Simulation summary

Q: What does HSE06-D3(BJ)//r2SCAN+rVV10 give for the reaction O-[C3H9Si]* + TaCl5 → O-TaCl4* + [C3H9Si]Cl at a full inhibitor layer of (dimethylamino)trimethylsilane (bound by SiMe3(NMe2) + H* → SiC3H9* + C2H7N; 0.7 per nm²) on methylated amorphous SiO2 (a model of SiOCH), with 2.8 Si-CH3 and 1.4 OH per nm² (1.45 nm² cell) (remark: not checked against measurements; one patch of a glass that a learned potential made; the slab may have a lower form)?
A: The ETS relative to the separated reactants is 1.16 eV, the barrier height measured from the adsorbed state is 1.88 eV, the ΔEr for forming the adsorbed products from the non-interacting reactants is -0.91 eV and the net reaction energy with reactants and products at infinite separation is -0.28 eV.

Task: estimate the rev-vdW-DF2//r2SCAN+rVV10 result for the reaction [C4H11N]* + MoO2Cl2 → [C4H11N]·MoO2Cl2 at a full inhibitor layer of butylamine (bound by BuNH2 → C4H11N*; 1.7 per nm²) on amorphous Si3N4 with 4.3 NH2 and 4.3 NH per nm² (1.16 nm² cell) (remark: not checked against measurements; an unconfirmed saddle; its edge-sharing tetrahedra may be unusually reactive; one patch of a glass that a learned potential made; the slab has a lower form).
Answer: ETS relative to the separated reactants -0.91 eV and barrier height measured from the adsorbed state 0.73 eV

Q: What does optB88-vdW//r2SCAN+rVV10 give for the reaction [C4H9O3P]H* + HfCp(NMe2)3 → [C4H9O3P]Hf(C5H5)(NMe2)2* + HNMe2 (HfCp(NMe2)3 = (cyclopentadienyl)tris(dimethylamido)hafnium) at a full inhibitor layer of butylphosphonic acid (bound by BuPO3H2 + OH* → PC4H10O3* + H2O; 3.3 per nm²), less one molecule per cell, on amorphous HfO2 with 6.7 OH/nm² (1.19 nm² of surface per supercell) (remark: not checked against measurements; from a constrained structure, not a true saddle; one patch of a glass that a learned potential made)?
A: The ETS relative to the separated reactants is -1.03 eV and the barrier height measured from the adsorbed state is 0.47 eV.

Task: estimate the r2SCAN+rVV10 result for the reaction Si-H* + Ru(EtCp)2 → Si-Ru(EtCp)* + EtCpH (Ru(EtCp)2 = bis(ethylcyclopentadienyl)ruthenium) at a full inhibitor layer of (dimethylamino)trimethylsilane (bound by SiMe3(NMe2) + H* → SiC3H9* + C2H7N; 3.4 per nm²) on (2×1)-reconstructed Si(100) with each dimer capped by one OH and one H (OH groups all on the same side of the row) (1.18 nm² of surface per supercell) (remark: not checked against measurements; from a constrained structure, not a true saddle).
Answer: ETS relative to the separated reactants 7.13 eV

Q: What does rev-vdW-DF2//r2SCAN+rVV10 give for the reaction Ru(tmm)(CO)3 → C7H5O3Ru* + H* (by C-H scission; Ru(tmm)(CO)3 = tricarbonyl(trimethylenemethane)ruthenium) at a full inhibitor layer of butylphosphonic acid (bound by BuPO3H2 → PC4H10O3* + ½ H2; 5.7 per nm²), less one molecule per cell, on bare Ru(0001) surface (1.57 nm² of surface per supercell) (remark: not checked against measurements; the reference layer relaxed to a lower form; the top may be a constrained point on the way into the layer)?
A: The ETS relative to the separated reactants is 2.02 eV and the ΔE‡ shift of the TS level by the inhibitor (inhibited − uninhibited, best site on each) is 5.06 eV.

Task: estimate the optB88-vdW//r2SCAN+rVV10 result for the reaction MoCl5 → MoCl4* + Cl* at a full inhibitor layer of CF3C2H4SH (bound by CF3C2H4SH + OH* → C3H4SF3* + H2O; 2.7 per nm²) on amorphous Al2O3 with 7.2 OH/nm² (1.11 nm² of surface per supercell) (remark: not checked against measurements; from a constrained structure, not a true saddle; one patch of a glass that a learned potential made; the slab has a lower form).
Answer: ETS relative to the separated reactants -0.45 eV, barrier height measured from the adsorbed state 1.55 eV and ΔE‡ shift of the TS level by the inhibitor (inhibited − uninhibited, best site on each) 1.13 eV

Q: What does r2SCAN+rVV10 give for the reaction RuO4 → RuO3* + O* (dissociative adsorption) on bare Pt(111) surface (slab model with a 1.07 nm² lateral cell) (remark: this method missed its lab check on barriers; its electronic state is in doubt)?
A: The ETS relative to separated reactants is -1.75 eV and the reverse barrier height Eb,rev is 0.64 eV.

Task: estimate the rev-vdW-DF2//r2SCAN+rVV10 result for the reaction MoCl5 → MoCl4* + Cl* at a full inhibitor layer of 3-hexyne (bound by hexyne → C6H9* + ½ H2; 3.4 per nm²) on bare W(110) surface (1.48 nm² of surface per supercell) (remark: not checked against measurements; the inhibitors move aside, over an unknown barrier; the top may be a constrained point on the way into the layer).
Answer: ETS relative to the separated reactants 0.53 eV and ΔE‡ shift of the TS level by the inhibitor (inhibited − uninhibited, best site on each) 6.67 eV

Task: estimate the optB88-vdW//r2SCAN+rVV10 result for the reaction [C5H4N]* + Ru(tmm)(CO)3 → [C5H4N]Ru(tmm)(CO)2* + CO (Ru(tmm)(CO)3 = tricarbonyl(trimethylenemethane)ruthenium) at a full inhibitor layer of pyridine (bound by pyridine → C5H4N* + ½ H2; 4.7 per nm²) on bare Cu(111) surface (1.48 nm² of surface per supercell) (remark: not checked against measurements; from a constrained structure, not a true saddle).
Answer: ETS relative to the separated reactants 2.38 eV and barrier height measured from the adsorbed state 3.00 eV

Task: estimate the optB88-vdW//r2SCAN+rVV10 result for the reaction Mo(NMe2)4 → C8H23MoN4* + H* (by C-H scission; Mo(NMe2)4 = tetrakis(dimethylamido)molybdenum) at a full inhibitor layer of (dimethylamino)trimethylsilane (bound by SiMe3(NMe2) → SiC5H14N* + ½ H2; 2.0 per nm²) on bare Mo(110) surface (1.54 nm² of surface per supercell) (remark: not checked against measurements).
Answer: ETS relative to the separated reactants 0.63 eV, barrier height measured from the adsorbed state 1.44 eV, ΔE‡ shift of the TS level by the inhibitor (inhibited − uninhibited, best site on each) 4.05 eV and ΔEr for forming the adsorbed products from the non-interacting reactants 0.25 eV

Q: What does optB88-vdW//r2SCAN+rVV10 give for the reaction [C6H6N]* + MoCl5 → Cl* + [C6H6N]MoCl4 at a full inhibitor layer of aniline (bound by aniline + OH* → C6H6N* + H2O; 2.7 per nm²), less one molecule per cell, on amorphous MoO3 slab with a surface OH density of 4.1 per nm², modeling the native oxide on molybdenum (1.46 nm² of surface per supercell) (remark: not checked against measurements; a structure isn't fully relaxed; an inhibitor lifts off the surface, over an unknown barrier; from a constrained structure, not a true saddle; its electronic state is in doubt; one patch of a glass that a learned potential made)?
A: The ETS relative to the separated reactants is -0.79 eV and the barrier height measured from the adsorbed state is 1.11 eV.

Q: What does r2SCAN on r2SCAN+rVV10 geometries give for the reaction Si-C + H2O → Si-OH + H-C of one molecule with one Si-C bond in hydrogenated amorphous silicon carbon nitride (SiCN:H) with 21 at.% H (model composition Si46N32C26H28) (Si–C scission at a site chosen as representative, 2.08 Å bond, target Si bound to 1 H, 1 N and 2 C, leaving-group C to 1 H and 3 Si at 93°, 120° and 138° to the cleaved bond) (remark: barely checked against measurements; the glass is a bond-switching model; this glass's gap and easiest reactions may be those of defects; probably about 0.2 eV too low, to judge by coupled cluster on molecules)?
A: The ΔE‡ (relative to the separated gas molecule and glass) is 1.60 eV and the reaction barrier measured from the molecule's most stable state beside the bond is 1.21 eV.

Task: estimate the rev-vdW-DF2//r2SCAN+rVV10 result for the reaction Ru(EtCp)(dmpd) → Ru(dmpd)* + EtCp* (Ru(EtCp)(dmpd) = (2,4-dimethylpentadienyl)(ethylcyclopentadienyl)ruthenium) at a full inhibitor layer of butylphosphonic acid (bound by BuPO3H2 → PC4H10O3* + ½ H2; 5.6 per nm²) on clean TiN(100) (1.78 nm² of surface per supercell) (remark: not checked against measurements; a surface atom is drawn up, over an unknown barrier; from a constrained structure, not a true saddle; its electronic state is in doubt).
Answer: ETS relative to the separated reactants 11.04 eV, barrier height measured from the adsorbed state 11.45 eV and ΔE‡ shift of the TS level by the inhibitor (inhibited − uninhibited, best site on each) 10.42 eV